compound; symmetry; system; functional; remark; result
InBiNb2O8; I-4; -; r2SCAN; -; CBM effective mass 1.12 m_e
Au₅Cr₃; Cmmm; external pressure of 6 GPa; HSE06; not the ground state; total magnetic moment per atom 1.70 μB per atom
ordered V₂NbMo₀.₅W₀.₅Se₈; Amm2; -; rVV10; -; total magnetic moment per atom 0.16 μB per atom
ordered Hf₀.₅Zr₀.₅Ta₂MoC₃; Pm; -; PBEsol; -; volume per atom 12.2 Å^3/atom
ordered Zr₀.₅Ti₀.₅Ta₆W; Fm3̄; -; CHGNet 0.3.0 (machine-learned potential); -; volume per atom 18.5 Å^3/atom
MoPt; Pmma; +1.5% biaxial strain in the (001) plane; HSE06; -; "mean density of states in a window of roughly ±0.2 eV centred on EF 0.474 states/eV per atom; average vF 4.982 10⁵ m/s"
L12 trinickel silicide; -; -; OFR2; -; "mean density of states in a window of roughly ±0.2 eV centred on EF 0.559 states/eV per atom; average vF 1.526 10⁵ m/s"
Hg4Se3S; Cc; -; MVS; doubtful: the cells may differ in a second way, such as a distortion that only some of them made, so their differences needn't come from the stated change; reflectance R at λ = 589 nm 24.71 %
Mg₃N₃P; P6₃/mmc; external pressure of 3 GPa; r2SCAN; -; volume per atom 12.6 Å^3/atom
O₈Pb₂Zr₃; C2/m; -; PET-MAD-S 1.6 (machine-learned potential); -; volume per atom 16.1 Å^3/atom
LiCd2InSe4; I-42m; -3% biaxial strain in the (001) plane; r2SCAN; -; volume per atom 27.0 Å^3/atom
Sc6InBAl4N12; Cm; -; PBEsol; -; directional harmonic mean hole mass ⟨1/mh*⟩⁻¹ 0.681 m_e
BaF₆Te; C2; -; HSE06; -; "calculated lowest direct bandgap 6.038 eV; median optical transition energy 11.83 eV"
Cs₂F₂I₄Mn; I4/mmm; -; r2SCAN; -; heat of formation -1.77 eV/atom
BaGa₂Ir; Cmmm; -; SevenNet-0 (machine-learned potential); -; heat of formation -0.48 eV/atom
Ca6SnSiO2; P4/mmm; P4/mmm order with 67% unlike pairs; HSE06; -; E − E(Fm3̄m ordering) -2.544 meV atom⁻¹
C15 CaPd2; Fd-3m; -; LDA; -; volume per atom 17.7 Å^3/atom
In₂P₄Pb₃Zn₂; P3̄m1; -; r2SCAN; -; heat of formation -0.13 eV/atom
ordered Al₁.₅Ga₀.₅Se₃; Cm; +3% (001) biaxial strain, out-of-plane dimension fixed; r2SCAN; -; "directional harmonic mean hole mass ⟨1/mh*⟩⁻¹ 0.671 m_e; elastic strain energy 10.46 meV atom⁻¹; mean in-plane stress σ∥ (positive = tensile) 1.957 GPa"
Mg₇O₈Sn; R3̄m; -; r2SCAN; -; "ρ 4.342 g/cc; nearest-neighbor distance averaged over all atoms 2.130 Å; cell parameter a 3.009 Å; length of lattice vector c 60.99 Å; average distance from the Sn site to its 6 nearest neighbors 2.491 Å"
Ba₃Cr₅O₁₅Sr₃; P1; -; r2SCAN; -; total magnetic moment per atom 0.46 μB per atom
KTaN2; Fd-3m; -; PBEsol; -; "νH 0.389; polycrystalline longitudinal elastic wave velocity vl 5.392 km/s; polycrystalline transverse sound velocity 2.295 km/s; elastic-constant Debye temperature TD 277.6 K"
AgRu₅W₄; C2/m; -; PBEsol; without LO-TO splitting; top zone-centre optical mode 243 cm^-1
CdMnSe₂; R3m; -; PBE0; not the ground state; total magnetic moment per atom 1.25 μB per atom
RuIrO4; Cmmm; -; PBEsol; -; mean density of states in a window of roughly ±0.2 eV centred on EF 0.465 states/eV per atom
In₃Ru₂Ti₃; P6̄2m; -; MACE-MPA-0 (machine-learned potential); -; heat of formation -0.34 eV/atom
GaIr₃; Fm3̄m; -; BEEF-vdW; -; heat of formation 0.18 eV/atom
C₁₀H₃₄N₄Li₂O₂₂P₄; P1̄; -; LDA; doubtful: it includes the strain energy of another functional's geometry; heat of formation -1.14 eV/atom
C₆H₁₅N₃O₇; P2₁; -; r2SCAN+D3(BJ); -; lowest zone-centre optic mode frequency (negative when imaginary) 47.61 cm^-1
AgBiCu₂Se₄; I4̄2m; -; SG4; -; calculated band gap Eg 0.00 eV
In₆IrO₁₂; R3̄; uniaxial ε_[0001] = +1%, ε⊥ = 0; MACE-MPA-0+D3(BJ) (machine-learned potential); -; "elastic strain energy 0.867 meV atom⁻¹; stress along the uniaxial loading direction (positive for tension) 2.185 GPa"
CdK₂SiTe₄; I4̄2m; I4̄2m configuration, 33% heteroatomic pairs; r2SCAN; -; total energy minus that of the I4̄2m configuration in which 100% of pairs are unlike 80.38 meV atom⁻¹